Calculated properties

sphalerite-type Ga0.75Sc0.25N with Al occupying 16.7% of the cation sublattice, zero stress, one Ga28Sc12Al8N48 special quasirandom structure (SQS) / DFT-PBEsol / lattice constant a: 4.565 angstrom
anatase-phase TiO2/ZrO2 superlattice with (001) interfaces, 1 and 1 cation planes in turn, stress-free, space group C2, the ideal anatase cell's axes a ≤ b / r²SCAN+rVV10 (remark: not checked against measurements) / a: 3.913 angstrom / lattice constant b: 3.913 angstrom / unit-cell dimension c: 10.074 angstrom / volume per formula unit: 38.55 Å^3 / maximum deviation of the cell angles from 90°: 0.6 degrees
FeSi-type CoSi / RPBE / a: 4.4589 angstrom; vs lab value: a = 4.447 Å (FeSi type (B20), X-ray diffraction)
ZrO2:(Ga,Ta) in the polar Pca2₁ phase, on 6.25% and 6.25% of cation sites respectively, zero stress, one Zr28Ga2Ta2O64 special quasirandom structure (SQS) / r²SCAN+rVV10 (remark: not checked against measurements) / lattice constant a: 5.273 angstrom / b: 5.030 angstrom / cell length c: 5.063 angstrom
B-doped layered hexagonal AlN (16.7% of cation sites, layers held flat), epitaxially strained to the (0001) plane of the wurtzite phase at -2% biaxial strain, single Al40B8N48 SQS / DFT (LDA) (remark: not checked against measurements) / lattice constant a: 2.942 angstrom / cell length c: 5.001 angstrom
perovskite polymorph of LaAlO3, biaxially strained (001) film, ε = 0%, space group C2/c, pseudo-cubic frame with a ≤ b / r²SCAN+rVV10 (remark: not checked against measurements; its symmetry isn't settled) / a: 3.781 angstrom / lattice constant b: 3.781 angstrom / unit-cell dimension c: 3.782 angstrom / volume per formula unit: 54.06 Å^3 / average M–X–M angle between connected octahedra: 171.0 degrees / maximum deviation of the cell angles from 90°: 0.1 degrees
zinc blende Al0.75Sc0.25N with Gd on 4.17% of the cation sites, stress-free, one quasi-random Al34Sc12Gd2N48 cell / DFT-PBEsol (remark: not checked against measurements) / lattice constant a: 4.531 angstrom
wurtzite GaN:Be (12.5% of cation sites) with compensating N vacancies (4.17% of N sites), zero stress, one Ga42Be6N46 special quasirandom structure (SQS) / DFT-PBEsol (remark: not checked against measurements) / lattice constant a: 3.156 angstrom / cell length c: 5.139 angstrom
Co (space group P6_3/mmc, no. 194), P = 8 GPa, hydrostatic and constant / RPBE / a: 2.486 angstrom / cell length c: 4.019 angstrom
zinc blende GaN with Li on 4.17% of the cation sites and Zr on 8.33% of the cation sites, stress-free, one quasi-random Ga42Zr4Li2N48 cell / r²SCAN+rVV10 (remark: not checked against measurements) / lattice constant a: 4.536 angstrom
a (100) superlattice of rutile TiO2 and HfO2, 5 and 1 cation planes in turn, stress-free, space group P2, the ideal rutile cell's axes / r²SCAN+rVV10 (remark: not checked against measurements; the rutile cell can't hold a distortion that may lower it) / a: 4.623 angstrom / lattice constant b: 4.616 angstrom / unit-cell dimension c: 3.006 angstrom / volume per formula unit: 32.07 Å^3 / maximum deviation of the cell angles from 90°: 0.1 degrees
AlN:Be,O (layered hexagonal, planarity enforced, Be = 2.08% of cations, O = 2.08% of anions), zero stress, one Al47BeN47O special quasirandom structure (SQS) / r²SCAN+rVV10 (remark: not checked against measurements) / lattice constant a: 3.286 angstrom / cell length c: 4.128 angstrom
wurtzite Ga0.75Sc0.25N with In on 16.7% of the cation sites, stress-free, one quasi-random Ga28Sc12In8N48 cell / DFT-HSE06 (remark: not checked against measurements) / lattice constant a: 3.329 angstrom / cell length c: 5.295 angstrom
anatase TiO2 with 1 Ga for Ti and 1 interstitial Li in 8 formula units, lowest arrangement found, stress-free, space group P222, the ideal anatase cell's axes a ≤ b / r²SCAN+rVV10 (remark: not checked against measurements) / a: 3.801 angstrom / lattice constant b: 3.801 angstrom / unit-cell dimension c: 9.477 angstrom / volume per formula unit: 34.23 Å^3 / maximum deviation of the cell angles from 90°: 0.1 degrees
TiP2 (space group Pnma), axes b < a < c / DFT-r2SCAN / a: 6.159 angstrom / lattice constant b: 3.350 angstrom / cell length c: 8.267 angstrom
B2 RuSc / DFT-r2SCAN / a: 3.193 angstrom; vs lab value: a = 3.203 Å (CsCl type)
oxygen-deficient Bi-doped rutile TiO2 (2 Ti-site Bi and 1 O vacancy in 12 f.u.), stress-free Pm cell, most stable ordering found, in the frame of the ideal rutile cell with a ≤ b / r²SCAN+rVV10 (remark: not checked against measurements; the rutile cell is partly reconstructed; the rutile cell can't hold a distortion that may lower it; its symmetry isn't settled) / a: 4.646 angstrom / lattice constant b: 4.646 angstrom / unit-cell dimension c: 3.152 angstrom / volume per formula unit: 33.74 Å^3 / maximum deviation of the cell angles from 90°: 4.4 degrees
polar orthorhombic ZrO2 (space group 29) with a cation-site Ti fraction of 6.25%, (111) film, +2% biaxial strain, one Zr30Ti2O64 SQS / DFT-PBEsol (remark: not checked against measurements) / lattice constant a: 5.310 angstrom / b: 5.065 angstrom / cell length c: 5.081 angstrom
perovskite polymorph of KNbO3, (001) film, +3% biaxial epitaxial strain, Amm2, apc ≤ bpc / r²SCAN+rVV10 (remark: not checked against measurements) / a: 4.127 angstrom / lattice constant b: 4.127 angstrom / unit-cell dimension c: 3.914 angstrom / volume per formula unit: 66.66 Å^3 / average M–X–M angle between connected octahedra: 169.0 degrees
perovskite SrTiO3 with 1 Bi for Sr and 1 Li for Sr in 4 formula units, lowest arrangement found, stress-free, space group Pm, pseudocubic axes a ≤ b ≤ c / DFT (LDA) (remark: not checked against measurements) / a: 3.818 angstrom / lattice constant b: 3.826 angstrom / unit-cell dimension c: 3.873 angstrom / volume per formula unit: 56.57 Å^3 / average M–X–M angle between connected octahedra: 158.6 degrees / maximum deviation of the cell angles from 90°: 1.0 degrees
(Ca, Zr)-codoped w-AlN with Ca on 8.33% and Zr on 8.33% of cation sites, (0001) film, +2% biaxial strain, one Al40Ca4Zr4N48 SQS / DFT (LDA) (remark: not checked against measurements) / lattice constant a: 3.253 angstrom / cell length c: 4.908 angstrom
(Mg, Zr)-codoped w-GaN with Mg on 25% and Zr on 25% of cation sites, zero stress, one Ga24Mg12Zr12N48 special quasirandom structure (SQS) / DFT-PBEsol (remark: not checked against measurements) / lattice constant a: 3.355 angstrom / cell length c: 5.179 angstrom
sphalerite-type GaN with Ca and Si occupying 25% and 25% of the cation sublattice, respectively, zero stress, one Ga24Ca12Si12N48 special quasirandom structure (SQS) / DFT-PBEsol (remark: not checked against measurements) / lattice constant a: 4.589 angstrom
Gd-doped polar orthorhombic Hf0.5Zr0.5O2 (Pca2₁) with Gd on 6.25% of cation sites and charge-compensating vacancies on 1.56% of O sites, (001) film, -3% biaxial strain, one Hf15Zr15Gd2O63 SQS / r²SCAN+rVV10 (remark: not checked against measurements) / lattice constant a: 5.111 angstrom / b: 4.906 angstrom / cell length c: 5.203 angstrom
wz-Al0.67Sc0.33N with a cation-site La concentration of 16.7%, (0001) film, 0% biaxial strain, one Al24Sc16La8N48 SQS / r²SCAN+rVV10 (remark: not checked against measurements) / lattice constant a: 3.417 angstrom / cell length c: 5.159 angstrom
polar orthorhombic Hf0.5Zr0.5O2 (space group 29) with a cation-site Ce fraction of 6.25%, (001) film, 0% biaxial strain, one Hf15Zr15Ce2O64 SQS / DFT (LDA) (remark: not checked against measurements) / lattice constant a: 5.215 angstrom / b: 5.025 angstrom / cell length c: 5.043 angstrom
sphalerite-type GaN with Mg and Nb occupying 33.3% and 16.7% of the cation sublattice, respectively, zero stress, one Ga24Mg16Nb8N48 special quasirandom structure (SQS) / DFT-PBEsol (remark: not checked against measurements) / lattice constant a: 4.625 angstrom
TiAs (space group P6_3/mmc, no. 194) / DFT-r2SCAN / a: 3.641 angstrom / cell length c: 12.036 angstrom; vs lab value: a = 3.64, c = 12.05 Å (B_i)
rock salt Al0.67Sc0.33N with La on 2.08% of the cation sites, stress-free, one quasi-random Al31Sc16LaN48 cell / r²SCAN+rVV10 (remark: not checked against measurements) / lattice constant a: 4.252 angstrom
wz-Al0.67Sc0.33N with a cation-site Lu concentration of 16.7%, zero stress, one Al24Sc16Lu8N48 special quasirandom structure (SQS) / DFT-r2SCAN (remark: not checked against measurements) / lattice constant a: 3.389 angstrom / cell length c: 4.995 angstrom
Ga-doped layered hexagonal Al0.67Sc0.33N (8.33% of cation sites, layers held flat), epitaxially strained to the (0001) plane of the wurtzite phase at -1% biaxial strain, single Al28Sc16Ga4N48 SQS / r²SCAN+rVV10 (remark: not checked against measurements) / lattice constant a: 3.233 angstrom / cell length c: 4.577 angstrom
Pca21-phase ZrO2 doped with 3.12% Al and 3.12% Ga (cation-site basis) and containing 1.56% compensating O vacancies (O-site basis), zero stress, one Zr30AlGaO63 special quasirandom structure (SQS) / DFT (LDA) (remark: not checked against measurements) / lattice constant a: 5.194 angstrom / b: 5.003 angstrom / cell length c: 5.024 angstrom